Simulation summary

Q: What does DFT-HSE06 give for the point defect Cu_Al (site 2 of 2) in strontium dialuminate (SrAl4O7) (space group C2/c) (on 1 of 16 sublattice sites)?
A: The a is 13.13 Å, the b lattice parameter is 9.041 Å, the unit cell dimension c is 5.553 Å, the ⟨d⟩ from the doped site to its 4 NNs is 1.851 Å and the per-atom volume change ΔV/V_0 is 0.677 %.

Q: What does PET-OMat-S (machine-learned potential) give for the point defect Va_As^0 (site 3 of 4) in Ga4Al3P3As4 (space group R3m) (42-atom supercell, referenced to the pure elements)?
A: The E_f is 3.4 eV.